Computed values

We ran r2SCAN on the 19 non-hydroxyl O atoms (those within 4 Å of the defect) at an O vacancy holding two H (charge +2; as one H on metal and a hydroxyl; the missing O was bonded to 1 In, 1 Ga and 1 Zn; nearest metals Zn at 1.9 Å, In at 2.1 Å, Ga at 2.7 Å, Zn at 3.4 Å and Zn at 3.4 Å) in low-density amorphous InGaZnO$_4$ (5.53 g/cm³) (remark: not checked against measurements; a learned potential made the glass; without the cell's charged background, about 0.2 eV higher per unit of positive charge) and found that its mean initial-state chemical shift in O 1s binding energy with respect to the same sites in the defect-free host is 0.16 eV.